{"formula": "monoclinic scandium aluminate (ScAlO3)", "sg": "Cc", "xc": "WC", "effective mass of electrons [m_0]": 0.62}
{"formula": "ScNbO4", "sg": "Cmmm", "case": "+2.4% shear strain between [100] and [001]", "xc": "DFT-r2SCAN", "effective mass of electrons [m_0]": 0.87}
{"formula": "trigonal InGa7Se8", "sg": "P3m1", "xc": "PBE+D3", "effective mass of electrons [m_0]": 0.12}
{"formula": "In4SbAs2P", "sg": "P-42m", "xc": "mBJ", "effective mass of electrons [m_0]": 0.05}
{"formula": "rhombohedral YInAlGaO6", "sg": "R3", "case": "biaxially strained by +0.5% in the (0001) plane", "xc": "DFT-r2SCAN", "effective mass of electrons [m_0]": 0.35}
{"formula": "LiAgTa2O6", "sg": "R32", "xc": "DFT-PBE", "effective mass of electrons [m_0]": 0.61}
{"formula": "TiWO5", "sg": "I4mm", "xc": "DFT-r2SCAN", "remark": "doubtful", "effective mass of electrons [m_0]": 0.41}
{"formula": "SnGe5N8", "sg": "R-3m", "case": "-0.8% biaxial strain in the (11-20) plane", "xc": "DFT-r2SCAN", "effective mass of electrons [m_0]": 0.20}
{"formula": "rhombohedral hafnium titanate (HfTiO4)", "sg": "R-3m", "xc": "DFT-PBEsol", "effective mass of electrons [m_0]": 0.95}
{"formula": "wurtzite cadmium telluride", "sg": "P63mc", "xc": "revPBE", "effective mass of electrons [m_0]": 0.06, "measured": "CdTe (F-43m): electron mass = 0.11 m_e (298 K)"}
{"formula": "hexagonal GeSiO4", "sg": "P-6m2", "xc": "LAK", "effective mass of electrons [m_0]": 0.54}
{"formula": "calcite-type GaBO3", "sg": "R-3c", "xc": "DFT (LDA)", "effective mass of electrons [m_0]": 0.61}